Simulation summary

N-doped Σ7 (321)[-111] symmetric tilt grain boundary in bcc Mo, one solute atom per 0.93 nm² | r2SCAN (remark: only its sign was checked against measurements) | effect of solute on work of separation, per solute atom, Rice-Wang (positive = cohesion-enhancing, negative = embrittling), ground-state solute site on either fracture surface -0.61 eV | change in the Griffith work of interfacial separation due to the solute (most stable site on either fracture surface) -0.11 J/m^2
amorphous SiO2 with 4.1 OH per nm², reaction SiMe2(nBu)(NMe2) → SiC8H21N(H)* (in which the surface's O-H bond parts, with what it took from the surface in brackets; SiMe2(nBu)(NMe2) = butyl(dimethylamino)dimethylsilane), 1.45 nm² cell | r2SCAN+rVV10 (remark: one patch of a glass that a learned potential made; the saddle may be that of another motion; the slab has a lower form) | dTS(N–H) of the bond formed in the reaction 2.51 Å | dTS(O–H) of the bond cleaved in the reaction 0.97 Å | lower bound on the saddle-point imaginary frequency 140 cm^-1
CH4 adsorbed on fluorinated bixbyite Y2O3(111), with 3.1 bridging F per nm², coverage 0.52 per nm², intact | r2SCAN+rVV10 | E_def,surf 0.01 eV | energy cost of distorting the adsorbate from its free geometry to its adsorbed geometry 0.00 eV | adsorbate-slab interaction energy, excluding deformation energies -0.32 eV | E_ads,nl (nonlocal dispersion part of the adsorption energy) -0.14 eV | zero-point vibrational energy difference upon adsorption 0.03 eV | highest harmonic wavenumber of the adsorbate 3148 cm^-1
ZnInGaO4 [R3m], germanium-for-zinc substitution, ordered model, charge +2, no free-carrier scattering, 1e20 defects/cm³ | PBEsol (partly with r2SCAN force constants) + T-matrix and Boltzmann transport (remark: the same calculation in r2SCAN missed its lab check on dopants that give free carriers; the defect's scattering is probably a little low; the real, disordered material conducts heat much less well) | defect contribution to the mean phonon scattering rate at 0.5 THz 0.030 ns⁻¹ | defect contribution to the mean phonon scattering rate at 1 THz 0.52 ns⁻¹ | defect contribution to the mean phonon scattering rate at 1.5 THz 3.4 ns⁻¹ | defect contribution to the mean phonon scattering rate at 2 THz 27 ns⁻¹ | defect contribution to the mean phonon scattering rate at 3 THz 32 ns⁻¹ | defect contribution to the mean phonon scattering rate at 4 THz 58 ns⁻¹
argutite (GeO2), carbon interstitial defect | DD-RSH-CAM (remark: a lower state may be missing; the host's gap may be too wide; this method missed its lab check) | (4+/2+) transition level above the valence band 2.99 eV | (4+/2+) transition level below the conduction band 2.24 eV | (2+/0) transition level above the valence band 4.40 eV | (2+/0) transition level below the conduction band 0.83 eV
PH3 on aminated monoclinic HfO2(001) bearing 3.8 nm⁻² bridging NH2 and 3.8 nm⁻² bridging OH, coverage 0.95 per nm², intact | ωB97M-V//r2SCAN+rVV10 (remark: not checked against measurements; the surface is metastable, as it has a lower form) | E_ads (negative for stable adsorption) -0.52 eV
aqueous [Ru(C3H4N2)(OH)(H2O)4]²⁺, octahedral, doublet, ligand bound by 1 ring N, protonated at ring N; ligand, in any protonation state: imidazole | ωB97M-V/SMD//B3LYP-D4 with 12 explicit outer waters | Σq_IAO(outer H2O) 0.53 e
IrSi [Pnma], randomly distributed O interstitials, 6.0 per 100 lattice sites | r2SCAN on PBEsol geometries | approximate relative contribution of silicon to the PDOS at EF 10 % | approximate relative contribution of iridium to the PDOS at EF 85 % | approximate relative contribution of oxygen to the PDOS at EF 5 %
gaseous tetrahydrofuran (THF), O atom (bonded to 2 C), isolated molecule | RPBE ΔSCF on r2SCAN+rVV10 geometries | O 1s core-electron binding energy (CEBE) relative to vacuum after calibration to a single measured line 537.93 eV | O 1s core-level shift with respect to O bound to 2 H atoms in gaseous H2O -1.97 eV
non-polar orthorhombic (Pbcn) Hf0.5Zr0.5O2 with Ce on 6.25% of the cation sites, clamped to the polar phase's (001) plane at -3% biaxial strain, in its own lowest orientation, one quasi-random Hf15Zr15Ce2O64 cell | r2SCAN+rVV10 (remark: not checked against measurements) | ΔE relative to the polar Pca2_1 film 22.1 meV per formula unit
the gas-phase reaction Ir(dmap)3 → Ir(dmap)2 + dmap, dmap: 1-dimethylamino-2-propoxo | r2SCAN-D4//PBE0-D3(BJ) (remark: not checked against measurements; the functionals disagree widely) | DH_298 (bond dissociation enthalpy) 188.4 kJ/mol
clean CoSi2(111) with the surface stacking sequence Si/Co/Si, surface Si atom (bonded to 3 Co and Si, and to Mo of the adsorbate; level with the adsorbate-free surface's top heavy atom; one of 2 alike) beside reacted Mo(CO)6 (split into C5MoO5 (on Co and Si) and CO (on Co)), coverage 0.91 per nm² | r2SCAN+rVV10 (remark: other products may be lower) | shortest Si-Co bond distance 2.25 Å | max. Si-Co bond distance 2.29 Å | silicon–silicon bond length 2.60 Å | d(Si–Mo_ads) 2.96 Å
BPSG dielectric containing three boron and two phosphorus atoms per 14 silicon atoms (represented by Si28B6P4O75), reaction B-O + H2O → B-OH + H-O of one molecule with one B-O bond, at one 1.35 Å bond picked as typical, with the attacked B bonded to 3 O, and the leaving O to 1 B and 1 Si at an angle of 142° to the bond | r2SCAN on r2SCAN+rVV10 geometries (remark: barely checked against measurements; the glass is a bond-switching model; probably about 0.2 eV too low, to judge by coupled cluster on molecules) | reaction barrier measured from the free molecule and the empty glass 0.91 eV | energy barrier relative to the most stable pre-reaction complex at the bond 1.28 eV
AlN, chlorine-for-nitrogen substitution, charge +1, spin 1/2, about Cs symmetry, nucleus: Al with 4 N at 1.87 to 1.90 Å, 3.32 Å from the atom with the most spin | HSE06 (remark: the isotropic part lacks core polarization) | isotropic ²⁷Al HFCC 41.5 MHz | axial hyperfine coupling constant b of ²⁷Al with A∥ = a + 2b 1.54 MHz
the gas-phase reaction Ti(MeCp)(OiPr)3 → Ti(MeCp)H(OiPr)2 + Me2CO | r2SCAN-D4//PBE0-D3(BJ) (remark: not checked against measurements) | ΔH_298K for the reaction 190.0 kJ/mol
bare a-Al2O3, reaction Ru(EtCp)2 → Ru(EtCp)* + EtCp* (Ru(EtCp)2 = bis(ethylcyclopentadienyl)ruthenium), 1.11 nm² cell, gas at 10 Pa | transition-state theory on r2SCAN+rVV10 (remark: this method missed its lab check on sticking probabilities; one patch of a glass that a learned potential made; the saddle covers only part of the step) | common logarithm of the rate coefficient for the reverse process (per second) at 250 °C 8.4